formula, system, functional, remark, result
"Ta(CH3)3Cl2(ads) on Al3Ta(110) (Al-term., 5.0 C2H5/nm² preadsorbed)", slab cell with a surface area of 1.4 nm², RPBE//rev-vdW-DF2, the same calculation in rev-vdW-DF2 missed its lab check on clean surfaces; it binds differently on the clean surface, weakening of adsorption relative to the clean surface (positive if weaker) 0.07 eV
2H-MoS2 (P63/mmc) containing 2.3×10²¹ cm⁻³ substitutional Te_S defects (6.25% of S sites), "bulk layered material, dopants in the neutral charge state, periodically repeated, pristine-host r2SCAN+rVV10 cell parameters, 3m point symmetry at the dopant site", r²SCAN+rVV10, not checked against measurements, mean nearest-neighbour distance of tellurium 2.687 angstrom; off-site displacement of the tellurium atom 0.29 angstrom; mean nearest-neighbour distance at the substitution site in the pristine host 2.405 angstrom
GaP (F-43m) with Te on 1.56% of the P sites (3.9×10²⁰ cm⁻³), "periodic array of neutral dopants, at the undoped r2SCAN lattice, no spin-orbit coupling", LAK on r²SCAN geometries, not checked against measurements, number of free electrons per dopant atom 1
layered hexagonal (held flat) Al0.75Sc0.25N with Hf on 2.08% of the cation sites and C on 2.08% of the anion sites, "stress-free, one quasi-random Al35Sc12HfCN47 cell", r²SCAN+rVV10, -, cell volume divided by the number of cation sites 21.44 Å^3; lattice parameter ratio c/a 1.255
diamond (carbon), "lithium at a substitutional site, N↑ − N↓ equivalent to 1 μB at q = -2 and 0 μB at q = -3", r²SCAN + one-dimensional multiphonon theory with HSE06 coupling, "an unsure charge correction; the carrier changes its orbital on the way; other routes probably dominate; the repulsion is overstated; such values missed their lab check badly, and real capture can be far faster", "electron-capture cross section of the -2 charge state at room temperature, direct multiphonon process 9.3e-23 cm²"
isolated Zn adatom on clean m-HfO2(-111), -, r²SCAN+rVV10, -, nearest-neighbour distance to O at the saddle point for the most facile hop 2.72 angstrom; h_TS of the easiest hop (zero at the clean surface's outermost atom) 2.17 angstrom; Bader charge in the transition state (TS) of the easiest hop 0.03 e; unsigned Hirshfeld spin moment of the adatom in the transition state for the easiest hop 0.00 μB
substitutional gallium on an molybdenum site in a-Mo2C, site-averaged, r2SCAN meta-GGA, not checked against measurements; a learned potential made the glass; only 1 site gave a value; sites were chosen for an easy hop of the host's atom, "barrier to jump into a neighbouring Mo vacancy 0.73 eV; Q − Q_self for the vacancy hop, with Mo as the self-diffusing atom (barrier difference less binding) -0.18 eV"
polar orthorhombic (Pca21) Hf0.5Zr0.5O2 with Sr on 3.12% of the cation sites and compensating vacancies on 1.56% of the O sites, "(111) epitaxial film, biaxial strain of +1%, alloy modelled by one Zr16Hf15SrO63 SQS, spatially uniform switching via a tetragonal structure", GGA-PBEsol, the same calculation in r2SCAN+rVV10 missed its lab check; real films switch at far lower fields, "intrinsic coercive field from the maximum slope of the switching path, forward 10.2 MV/cm; backward intrinsic coercive field (maximum-slope estimate from the switching path) 7.7 MV/cm"